We ran r²SCAN on MgBe$_5$P$_4$ (space group No. 10) and found that its energy above the lowest-energy combination of other phases is 10 meV/atom.
We ran r²SCAN+U on Fe$_9$NbO$_{16}$ (space group No. 7) and found that its magnetic moment is 0.00 Bohr magnetons per atom.
When LaTh2PS4 (space group Pna21) is calculated with r²SCAN+rVV10, the first-step mass loss due to S release is 2.1 %.
We ran r²SCAN on Fe$_3$V$_3$O$_8$ (space group No. 166) and found that its calculated energy band gap is 0.00 eV.
We ran PBE+U linear response on trivanadium pentoxide (space group No. 2) (transition: Curie) and found that its Weiss temperature from linear-response exchange parameters is 171 K, its energy width of the spin-wave dispersion from a linear-response (LR) calculation is 186 meV and its spin-wave stiffness D from linear response is 68 meV Å². Experimentally, V3O5 (monoclinic, high-temperature, C2/c) has a Curie-Weiss temperature of -256 K (above the 430 K transition).
When Y$_2$HfOs$_6$ (space group No. 166) is calculated with GGA-PBE, the crystal density is 15.64 g cm⁻³, the energy above the lowest-energy combination of other phases is 51 meV/atom, the E$_{coh}$ per atom is 7.54 eV/atom and the total DOS at the Fermi energy is 0.87 per eV per atom.
When Be$_4$ReN$_5$ (space group No. 9) (compare: mixture) is calculated with GGA-PBEsol, the PBEsol equilibrium volume is 8.49 Å³/atom and the PBEsol formation energy is -0.727 eV/atom.
We ran GGA-PBE on AuTeI (space group No. 14) and found that its calculated energy band gap is 1.04 eV. As measured, AuTeI (P21/c) has an optical gap of 0.9 eV (approximate value, spectral reflectance).
We ran HSE06 on CsVF4 (space group P4/mmm) and found that its V/N is 17.3 Å³/atom.
When Ba$_2$MgF$_6$ (space group No. 225) is calculated with GW (G0W0@r²SCAN), the calculated energy band gap is 10.93 eV.
When Li$_2$ZrP$_2$ (space group No. 164) is calculated with r²SCAN, the G is 54 GPa and the E is 128 GPa.
We ran HSE06 on lithium tetrafluoroborate (space group No. 141) and found that its magnetic moment is 0.00 Bohr magnetons per atom.